Computed values

Formula  System  Theory  Remark  Quadrupole coupling C_Q of ¹⁷O [MHz]  Field-gradient asymmetry η
underdense amorphous InGaZnO4 of density 5.24 g/cm³  O atom (bonded to 2 In and 2 Zn; 3.44 Å from the defect) at an O vacancy (charge +2; the missing O was bonded to 2 In and 1 Zn; nearest metals In at 2.0 Å, In at 2.1 Å, Zn at 2.3 Å, Ga at 3.1 Å and Zn at 3.2 Å)  r2SCAN  such values missed their lab check; a learned potential made the glass; includes a lasting rearrangement of the glass; the sign means little, as η is near 1  -3.94  0.92